{"formula": "YSc2In3Se6", "sg": "C2/m", "xc": "r²SCAN", "mean distance from the Se site to its 6 nearest neighbours [Å]": 3.015}
{"formula": "Mg₄ZnCdSe₆", "sg": "C2/m, #12", "xc": "GGA-PBEsol", "mean distance from the Se site to its 6 nearest neighbours [Å]": 2.729}